| Compound | Theory | Result |
|---|---|---|
| hexagonal Li3P(0001) deposited on hexagonal WS2(0001) | r²SCAN+rVV10 with HSE06 band edges | valence band offset of Li3P with respect to WS2 0.935 eV; conduction band offset of Li3P with respect to WS2 0.716 eV |
| anosovite-type Ta3N5(110) deposited on pyroxene-type BiGaO3(001) | r²SCAN+rVV10 with HSE06 band edges | valence band offset of Ta3N5 with respect to BiGaO3 0.690 eV; conduction band offset of Ta3N5 with respect to BiGaO3 -0.0156 eV |